DFT results

Task: estimate the scalar-relativistic MP2 result for an isolated system of one neutral fluorine atom and one neutral rhodium atom (lowest-energy state found, zero impact parameter, as a function of c.m. collision energy) (remark: not checked against measurements).
Answer: classical turning point at 1 eV 1.430 Å, classical turning point at 3 eV 1.376 Å, classical turning point at 10 eV 1.255 Å, classical turning point at 30 eV 1.089 Å, classical turning point at 100 eV 0.863 Å and classical turning point at 300 eV 0.660 Å

Task: estimate the RPBE ΔSCF on r²SCAN+rVV10 geometries result for an N atom (bonded to 2 C and Si, and to Ir of the surface) of intact adsorbed SiMe3(NMe2) on bare (111)-oriented iridium surface (areal coverage of 0.98 per square nanometer) (remark: not checked against measurements).
Answer: N 1s core-electron binding energy shift (ΔCEBE) from N with 2 C and one Si as bonded neighbours in an isolated DMATMS molecule, adsorbate-free work function added 0.78 eV

Task: estimate the r²SCAN result for a nitrogen–tantalum defect pair (N_S–Ta_Mo) in 2H-MoS2 in P63/mmc, #194 (2H polytype, at the measured lattice, charge 0, Cs symmetry, local vibrational mode: the 4th highest of 4, mostly of atoms other than the defect's N, in a phonon gap).
Answer: kinetic energy fraction of the mode localized on a Ta neighbor at 2.01 Å from the defect N 0.05

Task: estimate the B3LYP-D4/C-PCM result for Si–O bond cleavage in SiF3-OSi(OH)2F (a cluster model of SiO2) by HF2⁻ in aqueous solution (3 extra explicit H2O, [etchant] = 1 M, associative pathway) (remark: this method missed its lab check).
Answer: G(top) − G(bottom) at 25 °C for the two points that set the ωB97M-V barrier 28.9 kJ mol⁻¹

Task: estimate the HSE06 (relaxed in HSE06) result for amorphous indium zinc oxide (1:5 In:Zn) with one O replaced by N (O site with bond lengths of 1.98, 2.01 Å (O–Zn) and 2.16, 2.23 Å (O–In) before defect formation, ε_F at the CBM, μ = ½E(N2) and ½E(O2)) (remark: a learned potential made the glass; not checked against measurements, and a related check on crystals missed; one site in one model).
Answer: E^f (q = +1) 5.42 eV, E^f (q = 0) 4.73 eV and E^f (q = -1) 3.96 eV

Q: What does r²SCAN give for NbPSe in Immm, #71 (r²SCAN geometry, a < b < c setting)?
A: The ρ₀λ product along a (constant mean free path approximation) is 21.0 ×10⁻¹⁶ Ω m², the resistivity–mean free path product for transport along b, constant-λ approximation is 19.5 ×10⁻¹⁶ Ω m², the resistivity–mean free path product for transport along c, constant-λ approximation is 39.6 ×10⁻¹⁶ Ω m² and the ρ·λ (constant-MFP model, with ρ taken as 3/Tr σ) is 24.1 ×10⁻¹⁶ Ω m².

Q: What does RPBE//rev-vdW-DF2 give for the reaction Ta(CH3O)* → Ta* + CH3O* on N-terminated ε-TaN(10-11)?
A: The transition-state energy relative to the adsorbed reactant is 1.42 eV.

Task: estimate the transition-state theory on ωB97M-V//r²SCAN+rVV10 result for the reaction O-H* + Ru(C6H6)(chd) → O-Ru(C6H6)(chd·H)* (Ru(C6H6)(chd) = (benzene)(1,3-cyclohexadiene)ruthenium) at a full inhibitor layer of bis(dimethylamino)dimethylsilane (bound by SiMe2(NMe2)2 + H* → SiC4H12N* + C2H7N; 0.7 per nm²) on methylated amorphous SiO2 (a model of SiOCH), with 2.8 Si-CH3 and 1.4 OH per nm² (1.45 nm² cell, gas at 10 Pa) (remark: not checked against measurements; a spectator ligand has slipped on or left its metal; one patch of a glass that a learned potential made; the slab may have a lower form; with estimated vibrations).
Answer: Arrhenius activation energy E_a with the adsorbed state as initial state, T = 250 °C 2.39 eV, log k (base 10, k in s⁻¹) for the surface reaction from the adsorbed state at 250 °C -11.5, log10 of the back-reaction rate constant in s⁻¹ at 250 °C -4.9 and log10 of the probability of reaction per gas-surface collision at 250 °C -23.1